Calculations on Zn4SSeTe2 in P3m1 with MACE-MPA-0 (machine-learned potential) yield a bulk elastic modulus of 48 GPa.

With DFT (LDA), we obtain for YHBrI in R3m (remark: without LO-TO splitting) a highest optical phonon frequency at Γ of 1094 cm-1.

With DFT-PBEsol, we obtain for ordered Sn2.5Ge0.5C2 in Imm2 an atomic volume of 18 A^3/atom.

Calculations on Cl7RbSc2 in Cmmm (+1.5% biaxial strain in the (001) plane) with r²SCAN+D3(BJ) yield an atomic volume of 27 A^3/atom.

Calculations on Pb3SSnTe3 in Pmm2 with DFT-r2SCAN (remark: without LO-TO splitting) yield a highest optical phonon frequency at Γ of 212 cm-1.

With DFT-r2SCAN, we obtain for As3Ba3In2P in C2 (at 3 GPa) a frequency of the lowest Γ-point optical mode (negative values denote imaginary frequencies) of 45.03 cm-1.

Calculations on TaW in Cmm2 with DFT-PBEsol yield a calculated band gap of 0.0 eV.

With DFT-HSE06, we obtain for PtS8SnZr2 in P3m1 (on the lattice of Ti2SnPtS8) a calculated band gap of 1.1 eV.

With DFT-PBEsol, we obtain for cubic double perovskite Ba2MgO6W (remark: doubtful: two programs disagree under PBEsol) a calculated band gap of 2.9 eV.

With evGW@r²SCAN, we obtain for IO6PtRb in P312 (on the lattice of KPtO6I) a calculated minimum direct band gap of 5.100 eV.

With r²SCAN+D3(BJ), we obtain for Ca3Cu2Mg in P4/mmm (-1% biaxial strain in the (100) plane) an electronic density of states near the Fermi level (within about 0.2 eV) of 0.775 states/eV per atom, an elastic strain energy of 0.927 meV/atom and an average in-plane stress (σxx + σyy)/2 (tensile > 0) of -0.611 GPa.

Calculations on Li2Ba2ZrS5 in C2/m with DFT-r2SCAN yield a calculated band gap of 1.4 eV.